DFT results

Sr5Zn in C2/m, No. 12 by r2SCAN => Bader partial charge averaged over Sr sites 0.43 e, Bader partial charge averaged over Zn sites -2.13 e
CaGe2O5 in P-1, No. 2, Ge_i, under the most favorable growth conditions for the defect by r²SCAN with HSE06 band edges (remark: further charges may be stable) => defect formation energy at the valence band maximum (q = +2) -1.36 eV
La5Sc in P-62m, No. 189 by r2SCAN => (V_xx − V_yy)/V_zz at the Sc site 0.00
Hf3IrAl3Ge2 in P-62m, No. 189, 193Ir nuclear gamma resonance (NGR) spectrum by r2SCAN => Ir quadrupole splitting -0.53 mm/s, zz component of the Ir electric-field-gradient tensor in its principal axis system -3.44 ×10²¹ V/m², (V_xx − V_yy)/V_zz at the Ir site 0.00